Computed values

Calculations on Al$_{4}$Ti$_{2}$Zr in I4/mmm with hybrid DFT (HSE06) yield a lowest zone-center optical phonon frequency (negative if imaginary) of 130.0 cm⁻¹. Calculations on MgCu4P2 in P42/mnm (-1.6% biaxial strain in the (001) plane) with DFT (PBEsol) (remark: without LO-TO splitting) yield a highest-frequency Γ mode without LO–TO splitting of 379 cm⁻¹.